{"formula": "Ba₂Zn(PO₄)₂", "sg": "C2/m, no. 12", "xc": "an optimally tuned hybrid (PBE-based)", "tuned share of exact exchange at short range [%]": 35.0, "spread of the Wannier function that it's tuned on [Å²]": 0.93}
{"formula": "Cs₂PtAs₂(001)", "sg": "Cmcm, no. 63", "xc": "r²SCAN", "semilocal ionisation energy [eV]": 3.34, "semilocal electron affinity [eV]": 2.24}
{"formula": "CaZn₂P₂", "sg": "P-3m1, no. 164", "case": "point defect V_Zn (q = 0), Zn-rich", "xc": "r²SCAN", "defect formation energy [eV]": 1.86}
{"formula": "CuCd₂AlTe₄", "sg": "Pmn2₁, no. 31", "xc": "r2SCAN+rVV10", "calculated band gap [eV]": 1.34}
{"formula": "Al₂Si₂O₇(11-1)", "sg": "C2/c, no. 15", "xc": "r²SCAN", "remark": "with the H2O split", "adsorption energy of H2O on a metal or metalloid ion [eV]": -1.59, "adsorption energy of H2O on a metal or metalloid ion less that of NH3 [eV]": -0.10}
{"formula": "Pt₇Sn₈TcS₈", "sg": "P1, no. 1", "xc": "r²SCAN", "largest atomic moment [μB]": 1.69, "magnetisation [T]": 0.00, "lead of parallel spins over the best other order [meV per magnetic atom]": -24}
{"formula": "La₃Au₃Sb₄(111)", "sg": "I-43d, no. 220", "xc": "r²SCAN", "surface energy [J/m2]": 0.96}
{"formula": "ordered Sn₀.₅Si₀.₅O₂", "sg": "Cmcm, no. 63", "xc": "r²SCAN", "density [g/cm³]": 4.96, "energy above competing phases [meV/atom]": 118, "cohesive energy [eV/atom]": 5.54}